Simulation summary

We ran AFQMC on cohesion (with the RPA's size correction) on rhombohedral BiTlTe<sub>2</sub> in R-3m and found that its AFQMC atomization energy per atom is 2.78 eV atom⁻¹ and its correlation share of E<sub>coh</sub> is 74.3 %.
When stannite ZnCu<sub>2</sub>SiTe<sub>4</sub> is calculated with AFQMC on cohesion (with the RPA's size correction), the AFQMC atomization energy per atom is 3.111 eV atom⁻¹ and the correlation share of E<sub>coh</sub> is 54 %.
When wurtzite ZnSe in P6<sub>3</sub>mc is calculated with AFQMC on cohesion (with the RPA's size correction), the AFQMC atomization energy per atom is 2.87 eV atom⁻¹ and the correlation share of E<sub>coh</sub> is 39 %. Experiment gives ZnSe (F-43m) a cohesive energy of 2.58 eV per atom (printed per chemical bond, four bonds per atom pair).
When Sc<sub>2</sub>ZnO<sub>4</sub> spinel is calculated with AFQMC on cohesion (with the RPA's size correction), the AFQMC atomization energy per atom is 6.131 eV atom⁻¹ and the correlation share of E<sub>coh</sub> is 32 %.
When chalcopyrite InLiTe<sub>2</sub> is calculated with AFQMC on cohesion (with the RPA's size correction), the AFQMC atomization energy per atom is 3.01 eV atom⁻¹ and the correlation share of E<sub>coh</sub> is 39.5 %.
We ran AFQMC on cohesion (with the RPA's size correction) on Al2SiTe in I-42d and found that its AFQMC atomization energy per atom is 3.79 eV atom⁻¹ and its correlation share of E<sub>coh</sub> is 38.9 %.
We ran AFQMC on cohesion (with the RPA's size correction) on rhombohedral InAuSe<sub>2</sub> in R-3m and found that its AFQMC atomization energy per atom is 3.219 eV atom⁻¹ and its correlation share of E<sub>coh</sub> is 49 %.
When corundum (Al<sub>2</sub>O<sub>3</sub>) is calculated with AFQMC on cohesion (with the RPA's size correction), the AFQMC atomization energy per atom is 6.469 eV atom⁻¹ and the correlation share of E<sub>coh</sub> is 30 %. When it is measured, the cohesive energy is 6.342 eV per atom (hexagonal, 0 K).